La4Bi2PN2 (C2/m, monoclinic) / r²SCAN+rVV10 / number of electrons in occupied 5d states per La atom 1.8 / barycentre of the filled part of the La 5d band referenced to the Fermi energy -2.35 eV / number of electrons in occupied 4f states per La atom 0.2 / barycentre of the filled part of the La 4f band referenced to the Fermi energy -1.42 eV / number of electrons in occupied 6s states per Bi atom 1.7 / barycentre of the filled part of the Bi 6s band referenced to the Fermi energy -10.24 eV
Mg2Ga4Al (I4/mmm, tetragonal) / r²SCAN / number of electrons in occupied 4s states per Ga atom 1.2 / barycentre of the filled part of the Ga 4s band referenced to the Fermi energy -6.47 eV / number of electrons in occupied 4p states per Ga atom 2.4 / barycentre of the filled part of the Ga 4p band referenced to the Fermi energy -3.29 eV / number of electrons in occupied 3p states per Al atom 2.5 / barycentre of the filled part of the Al 3p band referenced to the Fermi energy -3.35 eV
Cs3Y2NpTe6 (C2/m) / r²SCAN+rVV10 / number of electrons in occupied 5s states per Te atom 1.7 / tellurium 5s band centre (filled states only, valence band top at zero) -10.54 eV / number of electrons in occupied 5p states per Te atom 4.8 / tellurium 5p band centre (filled states only, valence band top at zero) -2.01 eV
C14H14Cu2I2N4 (P-1, triclinic) / r²SCAN+rVV10 / number of electrons in occupied 1s states per H atom 0.7 / hydrogen 1s band centre (filled states only, valence band top at zero) -6.86 eV / number of electrons in occupied 5p states per I atom 5.6 / iodine 5p band centre (filled states only, valence band top at zero) -2.02 eV
CaBe2N2 (I4/mcm, tetragonal) / r²SCAN / number of electrons in occupied 2p states per N atom 4.5 / nitrogen 2p band centre (filled states only, valence band top at zero) -2.17 eV
Hf6MnIn2 (P-62m) / r²SCAN / number of electrons in occupied 5d states per Hf atom 3.0 / barycentre of the filled part of the Hf 5d band referenced to the Fermi energy -1.56 eV / number of electrons in occupied 3d states per Mn atom 5.8 / barycentre of the filled part of the Mn 3d band referenced to the Fermi energy -2.30 eV / number of electrons in occupied 5s states per In atom 1.1 / barycentre of the filled part of the In 5s band referenced to the Fermi energy -5.98 eV
Pd(PO4)(OH) (P-1, triclinic) / r²SCAN / number of electrons in occupied 2p states per O atom 4.9 / oxygen 2p band centre (filled states only, valence band top at zero) -3.48 eV
Zr2NbIn (P4/mmm, tetragonal) / r²SCAN / number of electrons in occupied 4d states per Zr atom 3.0 / barycentre of the filled part of the Zr 4d band referenced to the Fermi energy -1.35 eV / number of electrons in occupied 4d states per Nb atom 4.3 / barycentre of the filled part of the Nb 4d band referenced to the Fermi energy -1.14 eV / number of electrons in occupied 5s states per In atom 1.1 / barycentre of the filled part of the In 5s band referenced to the Fermi energy -5.88 eV
C20H40CuN6O8 (P-1, triclinic) / r²SCAN+rVV10 / number of electrons in occupied 2p states per C atom 2.7 / carbon 2p band centre (filled states only, valence band top at zero) -5.89 eV / number of electrons in occupied 2p states per O atom 4.9 / oxygen 2p band centre (filled states only, valence band top at zero) -4.20 eV
Sc4TiSb5 (I4/mmm, tetragonal) / r²SCAN / number of electrons in occupied 5p states per Sb atom 4.0 / barycentre of the filled part of the Sb 5p band referenced to the Fermi energy -2.75 eV
Mg5Rh2AgBi2 (P4/mbm, tetragonal) / r²SCAN / number of electrons in occupied 4d states per Rh atom 8.9 / barycentre of the filled part of the Rh 4d band referenced to the Fermi energy -1.99 eV / number of electrons in occupied 4d states per Ag atom 9.9 / barycentre of the filled part of the Ag 4d band referenced to the Fermi energy -5.45 eV / number of electrons in occupied 6s states per Bi atom 1.9 / barycentre of the filled part of the Bi 6s band referenced to the Fermi energy -11.11 eV
NaYb2F7 (Cmm2, orthorhombic) / r²SCAN / number of electrons in occupied 5d states per Yb atom 0.9 / ytterbium 5d band centre (filled states only, valence band top at zero) -3.76 eV / number of electrons in occupied 4f states per Yb atom 13 / ytterbium 4f band centre (filled states only, valence band top at zero) -1.20 eV / number of electrons in occupied 2p states per F atom 5.6 / fluorine 2p band centre (filled states only, valence band top at zero) -3.11 eV